Calculated properties

Compound  Space group  System  Functional  Remark  Result
monoclinic hafnium oxide  -  Si_{Hf}-Si_{Hf} complex, net spin 0 μB at charge 0 and 1 μB at charge -1  HSE06  one charge is never the lowest (negative U)  acceptor ionization energy (0/-1) 4.90 eV; acceptor level (0/-1) below Ec 0.82 eV
interstitial Pt in amorphous Si3N4  -  mean over cells' lowest sites  r²SCAN  not checked against measurements; a learned potential made the glass; the guest binds to a flaw of the glass in some cells  transition level (+2/0) above Ev 0.62 eV
ordered Mg0.5Zn0.5Se  P-4m2, #115  point defect Nb_{Mg}, an ordered alloy  HSE06  less sure for a partly filled d or f shell; the host's gap may be too narrow  double donor level (+2/+1) above Ev 0.81 eV; double donor level (+2/+1) below Ec 2.14 eV; donor level (+1/0) above Ev 2.53 eV; donor ionization energy (+1/0) 0.41 eV
hexagonal La2O3  P-3m1  C on O's site, net spin 1 μB at charge +1 and 2 μB at charge 0, in a metastable form at charge 0  HISS  one charge is never the lowest (negative U); this method missed its lab check  donor level (+1/0) above Ev 5.00 eV; donor ionization energy (+1/0) 0.89 eV
beta-gallium oxide  -  point defect Sr_{Ga}, on the Ga site with 6 O neighbours at a mean 2.00 Å, net spin 2 μB at charge +1 and 1 μB at charge 0, in a metastable form at charge 0  r²SCAN  the same atoms are lower as another defect; one charge would lose its carrier to a band; this method missed its lab check  donor level (+1/0) above Ev -0.01 eV; donor ionization energy (+1/0) 3.03 eV
anatase titanium dioxide  I4_1/amd, #141  point defect Fe_{Ti}, net spin 4 μB at charge +2 and 3 μB at charge +1  r²SCAN  the same atoms are lower as another defect; the spin is unsure; the host itself traps this carrier about as well; this method missed its lab check  double donor level (+2/+1) above Ev 0.10 eV; double donor level (+2/+1) below Ec 2.42 eV
magnesium aluminate spinel  -  point defect Co_{i}  G₀W₀@r2SCAN + r2SCAN relaxation energies  a lower state may be missing; less sure for a partly filled d or f shell; the host's gap may be too narrow; not converged with the cell's size; not checked against measurements  acceptor ionization energy (0/-1) 7.68 eV
ordered Sc0.125Al0.875N  Cm, #8  point defect Er_{Sc}, an ordered alloy  DD-RSH-CAM  4f levels left out  donor level (+1/0) above Ev 1.01 eV; donor ionization energy (+1/0) 4.99 eV